RPBE predicts that Cu grain-boundary diffusion in fcc Rh along the Σ5 (310)[001] symmetric tilt boundary (remark: the same calculation in r2SCAN missed its lab check) has a ΔE_sub of Cu relative to the most stable Cu state there of 0.00 eV, a substitutional copper–rhodium vacancy pair energy relative to the most stable copper state there of 1.20 eV and an E(Cu interstitial or interstitialcy) − E(most stable Cu state there) of 0.45 eV.

transition-state theory on RPBE//r2SCAN+rVV10 gives the ligand transfer F* + CH3COCl → Cl* + CH3COF, which hands Cl to a top Zn atom (originally bonded to 4 F and 1 O) on fluorinated wurtzite ZnO(10-10), with 11.9 F per nm² (1.34 nm² cell) (remark: r2SCAN+rVV10 missed its lab check on barriers; a higher saddle may lie on the way; the barrier may be largely the molecule's release from another site; the surface is metastable, as it has a lower form) a log10 of the pseudo-first-order rate constant in s⁻¹ per free site, from the gas at 1 Torr and 150 °C of -11.8, a log10 of the pseudo-first-order rate constant in s⁻¹ per free site, from the gas at 1 Torr and 250 °C of -9.4 and a log10 of the pseudo-first-order rate constant in s⁻¹ per free site, from the gas at 1 Torr and 350 °C of -7.7.

TASK gives an O vacancy in the interfacial region between Al2O3 and the As-terminated In0.5Ga0.5As(001) substrate (depth 5.2 Å into a-Al2O3 above interface 1, the upper In0.5Ga0.5As(001) face with As termination, bonded to 3 Al) (remark: one site in one model; one charge is only metastable; not converged with the cell's size; a lower structure may be missing; the same calculation in HSE06 missed its lab check) a defect transition level (+2/+1) above EV of In0.5Ga0.5As of 0.93 eV.

ωB97X-D3(BJ) predicts that the transition state of the gas-phase protolysis Ru(acac)2(CO)2 + H2O2 → Ru(acac)(OOH)(CO)2 + Hacac (singlet path; Hacac: acetylacetone (enol), acac: acetylacetonate) has a length of the Ru-O bond being cleaved of 2.06 Å, a Mayer bond order (MBO) of the Ru–O bond being broken of 0.46, a length of the H-O bond being cleaved of 1.35 Å, a Mayer bond order (MBO) of the H–O bond being broken of 0.32, an incipient Ru–O bond distance of 2.07 Å and a MBO(Ru···O) for the bond being formed of 0.52.

rev-vdW-DF2 predicts that an ordered monolayer of the carboxylic acid C5H10O2 (R-COOH → RCOO* + ½ H2, R = butyl) on bare Mo2N(001) in its β phase (3.69 molecules/nm², 2 per cell) (remark: this kind of calculation missed its lab check; r2SCAN+rVV10's magnetism here may be an artefact) has a monolayer height, measured from the uncoated surface's highest atom to the molecules' highest atom with H omitted of 5.4 Å.

HSE predicts that Pt substituting for Ga (PtGa) in hexagonal gallium(III) nitride (charge -1, spin 1, about C3v symmetry, nucleus: Pt with 4 N at 2.09 to 2.18 Å, part of the defect and with the most spin) (remark: transition-metal guests' couplings missed their lab check; much of the isotropic part may be the PAW potential's error; the orbital term is left out, and may be large) has an isotropic hfcc for ¹⁹⁵Pt of -575 MHz.

DD-r2SCAN + one-dimensional multiphonon theory with HSE06 coupling predicts that the vacancy–Si complex (VN–SiAl) in wurtzite aluminium nitride in #186 (N↑ − N↓ equivalent to 1 μB at q = -1 and 0 μB at q = -2, higher-lying local minimum at q = -1) (remark: one charge is never the lowest (negative U); such values missed their lab check badly, and real capture can be far faster) has an electron capture cross section by direct multiphonon emission at 300 K for the defect in charge state -1 of 3.7e-19 cm².

optB86b-vdW on r2SCAN geometries predicts that V_Pd migration in dipalladium silicide in #189 (matrix self-diffusion) (remark: not checked against measurements; a lower resting form in this method isn't counted; activation energies built on it missed their lab check) has an activation energy for migration in three dimensions of 1.02 eV.

ωB97M-V/C-PCM//B3LYP-D4 gives the aqueous cleavage of the Si-O bond of the silicon oxynitride cluster model Si(NH2)2(OH)-OSiH3 by F⁻ with NH4⁺ (associative route in 1 M pre-associated etchant with 3 extra explicit solvent waters) (remark: this method missed its lab check) a G_rel of the 3rd intermediate (adduct, T = 25 °C, zero at isolated reactants) of -25.4 kJ mol⁻¹, a ΔG(isolated reactants → Si–O cleavage TS4) at 25 °C of 39.1 kJ mol⁻¹ and a ΔG of the product complex vs. separated reactants (25 °C) of 7.4 kJ mol⁻¹.

ωB97X-D3(BJ) predicts that gaseous Sn(OH)(iPr-amd)⁺ (doublet, cation of: (N,N'-diisopropylacetamidinato)(hydroxo)tin) has a Sn partial atomic charge (Hirshfeld) of 0.53 e, a Hirshfeld (stockholder) charge of coordinated OH of -0.23 e, a net Hirshfeld charge of the N,N'-di(isopropyl)acetamidinato ligand of 0.70 e, a Hirshfeld spin population ρ_spin(Sn) of 0.00, an OH ligand Hirshfeld spin population of 0.01 and a Hirshfeld spin population on the N,N'-diisopropylacetamidinato ligand of 0.99.

ωB97M-V//ωB97X-D3(BJ) gives gaseous AlMe2(AsH3) (name: (arsine)dimethylaluminium) an E⁻(R_anion) − E⁻(R_neutral) for an anion made of weakly interacting fragments of -0.35 eV.

r2SCAN+rVV10 predicts that a surface O atom (bonded to 3 Al, and to Ta of the adsorbate; 0.2 Å above the adsorbate-free surface's top heavy atom) beside intact adsorbed Ta(NtBu)(NEt2)3 on clean α-Al2O3(0001) slab (areal coverage of 0.73 per square nanometer) (remark: partly dissociated, with a bond stretched by over 18%) has a smallest bond length d(O–Al) of 1.81 Å, an O-Al bond length (max) of 2.26 Å and an interatomic distance of the O-Ta bond (substrate to adsorbate) of 2.18 Å.

PBE0-D3(BJ)//ωB97X-D3(BJ) predicts that the gas-phase dipolar dissociation e⁻ + TiCl4·THF → TiCl3·THF⁺ + Cl⁻ + e⁻ (thf: tetrahydrofuran) (remark: not checked against measurements) has a thermochemical reaction threshold ΔE(0 K) of 6.51 eV.

harmonic transition-state theory on rev-vdW-DF2 predicts that the dissociation of adsorbed MoCl5 into adsorbed MoCl4 and Cl on Cl-precovered Mo(321) (7.2 Cl atoms per nm²) (slab cell with a surface area of 1.11 nm²) (remark: this method missed its lab check on clean surfaces' barriers; the barrier may be too high, as the path starts above the reactants' lowest state; the layer rearranges into a higher form than its reference, and a lower one may exist; any barrier to entering the layer is left out; no saddle was found on the path) has a log10 of the reactive sticking coefficient at 300 °C, neglecting site blocking by the layer of 0.0.

HSE06 on r2SCAN geometries predicts that an O atom (bonded to 1 Ga and 3 Zn; 3.63 Å from the defect) at interstitial H (charge +1; as a hydroxyl; nearest metals Ga at 2.4 Å, Zn at 2.4 Å, Ga at 2.7 Å, Ga at 2.7 Å and Zn at 2.9 Å) in Ga-Zn-O in the amorphous phase (Ga:Zn at. ratio 1:1) (remark: such values missed their lab check; a learned potential made the glass; includes a lasting rearrangement of the glass) has a ¹⁷O quadrupolar coupling constant C_Q of 3.25 MHz.

r2SCAN molecular dynamics predicts that one impact of a neutral 25 eV Br atom on clean β-Si3N4 (0001) surface after reconstruction (normal incidence, aim offset 0.1 Å from the highest Si atom, miss distances 0.10 Å from Si 0.6 Å under the top and 1.66 Å from N at the top, slab 0 K, depth below the host's highest atom, negative above) (remark: one trajectory, not a mean) has an instantaneous depth of the bombarding particle 1.2 fs into the trajectory of -3.31 Å, an instantaneous depth of the bombarding particle 9.2 fs into the trajectory of -2.68 Å, an instantaneous depth of the bombarding particle 17.2 fs into the trajectory of -2.05 Å, an instantaneous depth of the bombarding particle 25.3 fs into the trajectory of -1.43 Å, an instantaneous depth of the bombarding particle 32.4 fs into the trajectory of -0.95 Å and an instantaneous depth of the bombarding particle 36.4 fs into the trajectory of -0.77 Å.

r²SCAN gives an O atom (bonded to 3 Ga; 2.43 Å from the defect) at interstitial H (charge +1; as a hydroxyl; nearest metals Ga at 2.4 Å, Ga at 2.5 Å, Ga at 2.5 Å, Ga at 2.6 Å and Ga at 3.0 Å) in amorphous form of Ga2O3 (remark: not checked against measurements; a learned potential made the glass; without the cell's charged background, about 0.2 eV higher per unit of positive charge; with the core hole its sign may differ) a ΔEB(O 1s, initial state) with respect to the pristine-film O average of -0.32 eV and an initial-state contribution to the O 1s binding energy shift, referenced to the same atom with no defect present of 0.11 eV.

r2SCAN with a full core hole gives an O atom (neighbours Zn at 1.98 Å (which has 4 O), Zn at 1.99 Å (4 O), Zn at 2.02 Å (4 O), In at 2.07 Å (5 O)) in amorphous InGaZnO4 of low density (4.75 g/cm³) (defect-free, quenched sample 5, 1 eV broadening, energy scale calibrated to ZnO's measured peak) (remark: not checked against measurements; a learned potential made the glass) an O K-edge XANES peak height (absolute cross section, peak 1 of 2) of 1.40 Mb and an O K-edge absorption cross section at the 2nd of 2 peaks of 0.57 Mb.

HSE06-D3(BJ)//r2SCAN+rVV10 predicts that the reaction Cr* + 3 F* + 2 Hacac(g) → Cr vacancy + CrF(acac)2(g) + 2 HF(g) at a top Cr atom (originally bonded to 5 F) on CrF3(01-12) surface at its five-coordinated site (1.27 nm² slab cell) (remark: r2SCAN+rVV10 missed its lab check on which materials etch; includes a rearrangement of the surface) has an energy change of the overall reaction per etched atom of 4.37 eV.

ωB97M-V/SMD//B3LYP-D4 gives the aqueous B(OH)2-OSi(OH)3 + H2O reaction (B-O cleavage, borosilicate glass cluster model) (1 extra explicit H2O, pure water, associative mechanism) (remark: this method missed its lab check; the change with temperature is unreliable) a Gibbs free energy of activation ΔG‡ at 80 °C for the greatest climb from the reactants or any previously reached minimum of 92.1 kJ mol⁻¹, a log10 of the reaction rate per bond in 1/s from the Eyring equation for pure water at 80 °C of -0.8, a Gibbs free energy of activation ΔG‡ at 160 °C for the greatest climb from the reactants or any previously reached minimum of 105.2 kJ mol⁻¹ and a log10 of the reaction rate per bond in 1/s from the Eyring equation for pure water at 160 °C of 0.3.

harmonic transition-state theory on RPBE//rev-vdW-DF2 gives the surface step Ni(CH2CHCH2)2* + O* → Ni(CH2CHCH2)* + CH2CHCH2O* on the (111) face of nickel (remark: the saddle is only one stage's, and another may be higher; DFT didn't follow the whole path) a log₁₀(k1/s⁻¹), forward step, per site with θ = 1 for each adsorbed reactant, T = 200 °C of 1.3, a log₁₀(k1/s⁻¹), forward step, per site with θ = 1 for each adsorbed reactant, T = 300 °C of 3.4, a log₁₀(k1/s⁻¹), forward step, per site with θ = 1 for each adsorbed reactant, T = 400 °C of 4.9 and a log₁₀(k_−1/s⁻¹), reverse step, per site with θ = 1 for each reacting adsorbate, T = 300 °C of 3.5.

HSE gives the N–F complex (NO–FO) in rock salt magnesia (charge +1, spin 1/2, about C2 symmetry, nucleus: O with 6 Mg at 2.09 to 2.12 Å, 2.97 Å from the atom with the most spin, mean of 2 alike) a ¹⁷O principal hyperfine coupling constant (smallest in magnitude) of -1.73 MHz, a ¹⁷O A-tensor eigenvalue of intermediate magnitude of -1.74 MHz, a largest-magnitude principal value of the ¹⁷O hyperfine tensor of -16.0 MHz and a core contribution to the ¹⁷O Fermi contact term of 3.74 MHz.

PBE0-D3(BJ) on r2SCAN+rVV10 geometries gives the reaction Si-N + HCl → Si-Cl + H-N of one molecule with one Si-N bond in amorphous Hf2Si2O5N2 (at one 1.75 Å bond picked for a low transition state, with the attacked Si bonded to 2 O and 2 N, and the leaving N to 3 Si at angles of 110° and 120° to the bond) (remark: the same calculation in r2SCAN+rVV10 missed its lab check on reaction energies; a learned potential made the glass; other bonds change too; the search is unsure in glasses with a metal; the attacked bond doesn't fully break) an E(product) − E(empty glass) − E(free molecule) of 0.33 eV.

r2SCAN+rVV10 predicts that the reaction AsH2* + H* → AsH* + H2(g) (elimination from an adsorbed fragment; the group's H leaves with the other site's H) at two bonded surface atoms (Ga-AsH2 and P-H) on otherwise pristine GaP(110) surface (A_cell = 1.25 nm²) has a ZPE correction to Ea of -0.11 eV and a ΔZPE (reactants → separated products) of -0.16 eV.

r2SCAN+rVV10 predicts that the band of the C-C stretch of CH bonded to two C (mixed with the bend of CH bonded to two C and Ru; C-C stretch of CH bonded to two C and Ru; one mode per cell) at the reacting site before the step C5H5* + H* → CpH (earlier: CpH dissociates at a bond to H) on bare Ru(0001) (1.0 nm² cell) (remark: such values missed their lab check in r2SCAN+rVV10) has a harmonic frequency of 1311 cm^-1 and a harmonic wavenumber after deuteration (H → D) of 1279 cm^-1.

HISS gives a vacancy of Ge next to interstitial O in diamond-cubic Ge in Fd-3m (net spin 1 μB at charge -1 and 0 μB at charge -2) (remark: such values missed their lab check) a classical (Franck-Condon) emission energy for radiative electron capture at charge -1 of 0.14 eV, a vertical photoionization energy for electron emission from charge state -2 of 0.43 eV, a vertical transition energy for radiative hole capture, initial charge state -2 of 0.63 eV and an E_opt (vertical), hole photoionization to the valence band from charge -1 of 0.92 eV.

RPBE on r2SCAN geometries gives V_Au migration in gold in #225 (matrix self-diffusion) (remark: not checked against measurements) an activation energy for migration in three dimensions of 0.48 eV.

r2SCAN with semicore states predicts that an O atom (bonded to 3 In and 1 Ga at 2.03 to 2.21 Å) in In-Ga-O in the amorphous phase (In:Ga at. ratio 2:1) (quenched sample no. 5, free of defects) (remark: such values missed their lab check; a learned potential made the glass) has a ¹⁷O quadrupolar coupling constant C_Q of -1.70 MHz.

r2SCAN with HSE06 band edges gives Ir on Sr's site in cubic SrTiO3 in Pm-3m (remark: a charge may not be stable; such peaks were too low in GaN) a peak emission energy Eem for electron capture at charge +2 (if radiative) of 1.16 eV.

HSEsol gives La on Hf's site next to Y on Hf's site in HfSiO4 in I41/amd (in its lowest form at each charge) (remark: the supercell may bias an open shell's anisotropy; not checked against measurements) a gradient of formation energy against tensile biaxial strain, (001) plane, charge -1, p-type limit (EF at VBM) of -479 meV/%, a strain derivative of the defect formation energy for uniaxial stress along [100] (tensile strain positive), charge state -1, EF at the VBM, minimum over defect orientations of -246 meV/% and a formation energy change per unit tensile strain under [100] uniaxial stress, highest value over orientations, q = -1, EF at the valence band maximum of -206 meV/%.

optB86b-vdW predicts that Al2Se3 bilayer (α-In2Se3 type) with the upper layer fourfold side down on the lower layer fourfold side up, sliding from AcBbA BcCaB to AcBbA CaAbC (sites labeled bottom to top, uppercase for anions and lowercase for cations) (remark: the same calculation in r2SCAN+rVV10 missed its lab check; sensitive to the choice of valence shells) has a Frenkel–Kontorova soliton width for a shear wall of 4.70 nm.

HSE06 + one-dimensional multiphonon theory gives Ir substituting for Ga (IrGa) in cubic gallium(III) arsenide (μ_tot(q = 0) = 2 μB, μ_tot(q = -1) = 3 μB) (remark: the spin is unsure; from an extrapolated curve; other routes probably dominate; such values missed their lab check badly, and real capture can be far faster) a direct MPE hole capture cross section at 300 K (initial charge -1) of 1.3e-24 cm², a direct MPE hole capture cross section at 450 K (initial charge -1) of 4.4e-22 cm² and a nonradiative hole capture coefficient at 300 K, direct multiphonon emission, for a centre initially in charge state -1 of 2e-17 cm³/s.